Computed values

According to r²SCAN+D3(BJ), CdMgS2 (Pmn21, No. 31) has a static permittivity of 7.4.
According to PBEsol, RbCsAg3AuP2 (Cm) (remark: doubtful) has a static permittivity of 14.1.
At the r²SCAN+D3(BJ)-ATM level, delafossite copper(I) gallium oxide shows a static permittivity of 9.8.
At the PBEsol level, CsTlBr2 (R-3m) shows a static permittivity of 11.0.